m-hafnium dioxide, Nb–F complex (NbHf–FO), charge -1, spin 1/2, on the O site with 3 Hf at a mean 2.08 Å, about C1 symmetry, nucleus: Nb with 6 O at 2.10 to 2.28 Å and 1 F at 2.24 Å, part of the defect and with the most spin by hybrid DFT (HSE06) (remark: this charge is never the stable one) -> net spin on the atom (in its Voronoi cell) 0.970 electrons, net s spin on the atom (in its PAW sphere) 0.004 electrons, net p spin on the atom (in its PAW sphere) 0.008 electrons, net d spin on the atom (in its PAW sphere) 0.930 electrons